DFT results

When a neutral Sb-site vacancy (site 1 of 2) in Ga8As5Sb3 (Pmm2, orthorhombic) (32-atom cell, from the pure elements) is calculated with DFT-PBEsol, the energy of formation is 2.5 eV. We ran N12 on NdIrP (I41md, tetragonal) and found that its net magnetization is 1.1 μ_B/atom. When LaPtPdAl2 (P4/nmm) is calculated with PET-MAD-S 1.6 (machine-learned potential), the formation enthalpy is -1.1 eV per atom. When GdNiAl (P-62m, hexagonal) is calculated with DFT-r2SCAN (remark: doubtful: it includes the strain energy of another functional's geometry), the formation enthalpy is -0.5 eV per atom. When a neutral Ag-site vacancy (site 2 of 2) in tetragonal Ag2HgI4 (35-atom cell, from the pure elements) is calculated with DFT-PBEsol, the energy of formation is 0.8 eV. We ran rev-vdW-DF2 on Ca4Au3Sb (I4/mmm, tetragonal) and found that its near-Fermi-level density of states (DOS, window half-width ≈ 0.4 eV) is 0.452 states/eV per atom. We ran DFT-PBEsol on a neutral Mo-site vacancy (site 1 of 4) in V3Mo5N8 (P2/m, monoclinic) (32-atom cell) and found that its near-Fermi-level density of states (DOS, window half-width ≈ 0.4 eV) is 0.440 states/eV per atom. When the (100) surface of LaFeSi2 (Cmcm) (8.2 Å film) is calculated with BEEF-vdW, the calculated band gap is 0.0 eV. We ran SevenNet-l3i5 (machine-learned potential) on Ag2InGa2Sn3 (C222, orthorhombic) (remark: doubtful: it relaxed to a cell whose proportions differ from the given one's by over 8%) and found that its formation enthalpy is 0.1 eV per atom. When a (10-10)-cut slab of Nb4V2C3 (about 9 Å thick ({11-20} on the underlying hexagonal axes), with W for the outermost Nb) is calculated with HISS, the near-Fermi-level density of states (DOS, window half-width ≈ 0.2 eV) is 0.266 states/eV per atom, the spin polarisation near the Fermi level is -3.05 % and the largest on-site spin moment is 1.653 μ_B. We ran SCAN+rVV10 on a neutral Ge-on-Te antisite defect (site 8 of 8) in Ge2Bi3SbTe8 (P1, triclinic) (28-atom cell, from the pure elements) (remark: doubtful: it includes the strain energy of another functional's geometry) and found that its energy of formation is 1.9 eV. We ran HISS on the (100) CaZnAs surface (C2/m, monoclinic) (9.8 Å film) (remark: doubtful: it includes the strain energy of another functional's geometry) and found that its E_surf is 1.0 J/m². We ran DFT-r2SCAN on the (010) surface of MgLa2RhO6 (P21/c) (11.2 Å film) and found that its net magnetization is 0.1 μ_B/atom. When Sc2HfIn (P4/mmm, tetragonal) is calculated with r2SCAN+SOC, the near-Fermi-level density of states (DOS, window half-width ≈ 0.2 eV) is 0.904 states/eV per atom and the ⟨vF⟩ is 3.333 10⁵ m/s. When HfNi2Te3 (C2/m, monoclinic) is calculated with PET-OMat-S (machine-learned potential), the formation enthalpy is -0.5 eV per atom. When the (010) SnZrS3 surface (Pnma, orthorhombic) (5.5 Å film) is calculated with HISS, the ionization potential (IP) is 6.6 eV. We ran DFT-r2SCAN on the (100) surface of La3Pt3Ni (Imm2) (8.1 Å film) and found that its near-Fermi-level density of states (DOS, window half-width ≈ 0.2 eV) is 0.620 states/eV per atom. We ran TASK on a neutral Al-site vacancy (site 2 of 3) in Ba2MgGa3Al4 (P-4m2, tetragonal) (30-atom cell) and found that its near-Fermi-level density of states (DOS, window half-width ≈ 0.4 eV) is 0.234 states/eV per atom. We ran DFT-HSE06 on the (010) Al5P4Sb surface (Cm, monoclinic) (7.9 Å film) and found that its ionization potential (IP) is 6.0 eV. When a Fe atom occupying a Mo lattice site (site 1 of 3) in WMo3S6Te2 (P3m1, trigonal) (1 in 9) is calculated with EV93, the total spin magnetic moment of the cell is 2.013 μ_B and the largest on-site spin moment is 1.454 μ_B. When the (100) CrRu2 surface (C2/m, monoclinic) (13.9 Å film) is calculated with DFT-PBEsol, the vacuum work function is 4.6 eV. When a neutral Ba-site vacancy in BaScB2O6 (R-3, rhombohedral) (40-atom cell) is calculated with DFT-r2SCAN, the near-Fermi-level density of states (DOS, window half-width ≈ 0.4 eV) is 0.506 states/eV per atom. We ran SevenNet-l3i5 (machine-learned potential) on the (001) Ta5Nb2 surface (I4/mmm, tetragonal) (11.5 Å film) and found that its E_surf is 2.1 J/m². When a neutral Pt-site vacancy in Cu3Au-type MgPt3 (32-atom cell, Pt-rich) is calculated with PET-OMat-S (machine-learned potential), the energy of formation is 1.6 eV.